[r²SCAN+rVV10 on rescaled rev-vdW-DF2 geometries] O_Ni in FM Ni(100) (site depth 1.7 Å), O relaxes off the site (remark: the same calculation in rev-vdW-DF2 missed its lab check on pure metals): E_sub (O vs. H2O(g) − H2(g), Ni vs. FM solid Ni) = 0.44 eV, seg. energy (ref. like site at depth 5.2 Å, negative favors this site) = -2.56 eV
[rev-vdW-DF2] single Br_Si defect 0.4 Å beneath the Si-terminated NbSi2(10-12) surface, Br relaxes off the site (remark: this method missed its lab check on pure metals): formation energy of substitutional Br on the Si site relative to HBr(g) − 1/2 H2(g) and Si(s) = -1.28 eV, seg. energy (ref. like site at depth 4.1 Å, negative favors this site) = -3.95 eV